Simulation summary

tetragonal Cu<sub>2</sub>Co<sub>2</sub>MoNb<sub>3</sub> in No. 99 by HISS → calculated energy band gap 0.00 eV
Nb8Au in I4/mmm, (101) surface, 9.5 Å film by HSE06 → calculated energy band gap 0.00 eV
orthorhombic InZnNO in No. 26 by optB88-vdW → calculated energy band gap 0.00 eV
trigonal Ca<sub>4</sub>Sr<sub>2</sub>Ba in No. 156, (11-20) surface plane, 6.0 Å film by r2SCAN → calculated energy band gap 0.00 eV